First-principles data

formula; symmetry; system; theory; remark; formation energy [eV]
MgPb₃S₄; R-3m; neutral Vac_S defect (next to 6 Pb), 32-atom cell, chemical potentials of the pure elements; PET-OMat-S (machine-learned potential); -; 2.15
IrCoNi₂Al₄; R-3m; neutral Ni_Ir defect, 32-atom cell, chemical potentials of the pure elements; r2SCAN+rVV10; -; 0.64
TaVW₄Mo₂; P-4m2; neutral Ta_V defect, 32-atom cell, chemical potentials of the pure elements; PET-MAD-S 1.6 (machine-learned potential); -; 0.06
In₇As₅Sb₂; Immm; neutral Vac_Sb defect, 28-atom cell, chemical potentials of the pure elements; GGA-PBEsol; -; 0.30
InGa₇P₇As; Cm; neutral Asᵢ defect, 32-atom cell, chemical potentials of the pure elements; r²SCAN; -; 4.13
Mg₂V₂O₇; C2/m; neutral Va_O defect (4-fold site), 33-atom cell, chemical potentials of the pure elements; r²SCAN; -; 4.36
MnPd₇; Fm-3m; neutral Vac_Pd defect (next to 12 Pd), palladium-rich, 32 atoms/cell; GGA-PBEsol; not the ground state; 1.69
HfCu₂Al; P6₃/mmc; neutral Al_Hf defect, 32-atom cell, chemical potentials of the pure elements; r²SCAN; -; 1.39
Sc₃Ir₂NiSn₃; P31m; neutral Sc_Ir defect, 27-atom cell, chemical potentials of the pure elements; r²SCAN; doubtful; 2.22
BaLaTe₂; R3m; neutral Baᵢ defect, 28-atom cell, chemical potentials of the pure elements; GGA-PBEsol; -; 1.69
Pd2AuSn; P4/mmm; neutral Pd vacancy (next to 4 Au, 4 Pd and 4 Sn), 32-atom cell, from the pure elements; MACE-MPA-0 (machine-learned potential); -; 0.93
Fe₁₁Co₂Pt₂Ni; Pmm2; neutral Vac_Fe defect (next to 8 Fe), 32-atom cell, chemical potentials of the pure elements; SevenNet-l3i5 (machine-learned potential); -; 1.38
TaPt9Cu2; P4/mmm; neutral Cu vacancy, 24-atom cell, from the pure elements; GGA-PBEsol; -; 1.19
Ca₃InO; Pm-3m; neutral Vac_O defect, 35-atom cell, chemical potentials of the pure elements; r2SCAN+D4; -; 6.81
K₇TaAs₄; Pmn2₁; neutral Krᵢ defect, 24-atom cell, chemical potentials of the pure elements; r2SCAN+rVV10; -; 1.27
HfNbTi₂O₈; Immm; neutral Hf_Ti defect, 36-atom cell, chemical potentials of the pure elements; TM; doubtful: it includes the strain energy of another functional's geometry; -1.19
In₂GaPAs₂; P3m1; neutral P_Ga defect (next to 3 As and 1 P), 48-atom cell, chemical potentials of the pure elements; r²SCAN; doubtful; 2.23
Sr2CuNi3Sb4; P-4m2; neutral C interstitial, 30-atom cell, from the pure elements; MS-B86bl; doubtful: it includes the strain energy of another functional's geometry; 2.80
Ta₃MoZn₈; P3m1; neutral Vac_Zn defect (site 2 of 4), 36-atom cell, chemical potentials of the pure elements; r2SCAN+SOC; doubtful: it includes the strain energy of another functional's geometry; 2.09
Sb₄SeTe₅; Cm; neutral Vac_Te defect (site 2 of 5), 30-atom cell, chemical potentials of the pure elements; rVV10; -; 1.50
Si₃Ge₂Sn; P1; neutral Vac_Si defect (site 4 of 6), 48-atom cell, chemical potentials of the pure elements; GGA-PBEsol; doubtful: a label or description may not fit the structure that was computed; 1.19
TiNb₂WAl₁₂; Cmm2; neutral Ti_Al defect (next to 8 Al, 2 Ti and 2 W), 48-atom cell, chemical potentials of the pure elements; SevenNet-0 (machine-learned potential); -; 0.02
TaW₄N₅; P-6m2; neutral Vac_W defect (site 2 of 2), 40-atom cell, chemical potentials of the pure elements; GGA-PBEsol; -; -1.99
MgZn₇S₈; P3m1; neutral Vac_Zn defect (site 1 of 3), 32-atom cell, chemical potentials of the pure elements; BLYP; doubtful: it includes the strain energy of another functional's geometry; 3.86
Ni₃Sb; Pm-3n; neutral Sb_Ni defect, nickel-rich, 32 atoms/cell; HSE06; doubtful: it includes the strain energy of another functional's geometry; 1.08
TaMo₂RuGe₈; Pm; neutral Vac_Ge defect (site 4 of 8), 24-atom cell, chemical potentials of the pure elements; HSE06; doubtful: it includes the strain energy of another functional's geometry; 3.27
Cd3Hg4ZnTe8; Pm; neutral Te-on-Hg antisite (site 2 of 4), 32-atom cell, from the pure elements; LDA; doubtful: it includes the strain energy of another functional's geometry; 1.63
La6SnSb; P4/mmm; neutral Sn vacancy, 32-atom cell, from the pure elements; r²SCAN; -; 3.74
YPt₂Al; R-3m; neutral Al_Pt defect, 32-atom cell, chemical potentials of the pure elements; HSE06; doubtful: it includes the strain energy of another functional's geometry; 1.14
Sc₈P₃Te₃S; R-3m; neutral Pᵢ defect, 30-atom cell, chemical potentials of the pure elements; GGA-PBEsol; -; -3.42
Pd2CuAs; Fm-3m; neutral Pd-on-As antisite, 32-atom cell, from the pure elements; WC; doubtful: it includes the strain energy of another functional's geometry; 0.16
In₄Se₃S; R3m; neutral In_Se defect (site 1 of 3), 32-atom cell, chemical potentials of the pure elements; r2SCAN+rVV10; doubtful: it includes the strain energy of another functional's geometry; 3.07